Q: What does r2SCAN give for V2W2O11 (Pbam)?
A: The percentage area of the main crystallographic form in the equilibrium habit is 52 %, the flatness of the Wulff construction is 1.05 and the Wulff crystal sphericity is 0.83.

Q: What does r²SCAN+rVV10 give for CsLi17VSb5S24 (P1)?
A: The percentage area of the main crystallographic form in the equilibrium habit is 59 %.

Q: What does r²SCAN+rVV10 give for CsTa24Si6Te24 (P4/m)?
A: The percentage area of the main crystallographic form in the equilibrium habit is 69 %, the flatness of the Wulff construction is 1, the elongation of the equilibrium crystal shape is 9.55, the Wulff crystal sphericity is 0.59 and the energy of formation of a 5 nm nanocrystal is -0.531 eV per atom.

Q: What does r²SCAN+U give for Sr17Ti14O45 (Pmm2)?
A: The percentage area of the main crystallographic form in the equilibrium habit is 62 %.

Q: What does r2SCAN give for SnClF3 (I41/a) (remark: with most of the surface rearranged)?
A: The percentage area of the main crystallographic form in the equilibrium habit is 68 %, the flatness of the Wulff construction is 1, the elongation of the equilibrium crystal shape is 1.11 and the energy of formation of a 5 nm nanocrystal is -2.210 eV per atom.

Q: What does r²SCAN+rVV10 give for InSn2Sb (R3m) (remark: 39% if the elements aren't told apart)?
A: The percentage area of the main crystallographic form in the equilibrium habit is 26 %.

Task: estimate the r²SCAN+rVV10 result for Cs18Br19 (P2/m).
Answer: percentage area of the main crystallographic form in the equilibrium habit 66 %, elongation of the equilibrium crystal shape 1.23, Wulff crystal sphericity 0.67 and energy of formation of a 5 nm nanocrystal -1.919 eV per atom

Task: estimate the r²SCAN+rVV10 result for Ag8Te (P4/nmm) (remark: with most of the surface rearranged).
Answer: percentage area of the main crystallographic form in the equilibrium habit 71 % and elongation of the equilibrium crystal shape 1

Task: estimate the r²SCAN+rVV10 result for CsSc13Hf6S32 (P2/m).
Answer: percentage area of the main crystallographic form in the equilibrium habit 79 %, flatness of the Wulff construction 6.95, elongation of the equilibrium crystal shape 1.06 and energy of formation of a 5 nm nanocrystal -1.960 eV per atom

Task: estimate the r2SCAN result for RbHf4Zr2N7 (R-3m).
Answer: percentage area of the main crystallographic form in the equilibrium habit 73 %, elongation of the equilibrium crystal shape 1 and Wulff crystal sphericity 0.56

Q: What does r2SCAN give for La13Nd6O28 (P-3m1)?
A: The percentage area of the main crystallographic form in the equilibrium habit is 53 % and the elongation of the equilibrium crystal shape is 1.

Task: estimate the r2SCAN result for CsBaBi2Ta3O12 (R-3m).
Answer: percentage area of the main crystallographic form in the equilibrium habit 58 % and elongation of the equilibrium crystal shape 1

Q: What does r²SCAN+U give for LiCuO2 (C2/c)?
A: The percentage area of the main crystallographic form in the equilibrium habit is 41 % and the flatness of the Wulff construction is 2.22.

Task: estimate the r²SCAN+rVV10 result for ordered Rb0.5Na0.25Li0.25CaI3 (C2/m) (remark: with most of the surface rearranged).
Answer: percentage area of the main crystallographic form in the equilibrium habit 61 %, flatness of the Wulff construction 3.45, elongation of the equilibrium crystal shape 1.06 and energy of formation of a 5 nm nanocrystal -1.656 eV per atom